Computed values

crystal & symmetry & system & functional & work function Φ [eV] \\
\hline
tetragonal Pd-Ag-Zn compound Pd₂AgZn & I4/mmm, No. 139 & (331) surface & r2SCAN meta-GGA & 4.4 \\
orthorhombic Ti₃Ru₃AsP₂ & Pnma, No. 62 & (111) surface & r2SCAN+rVV10 & 4.2 \\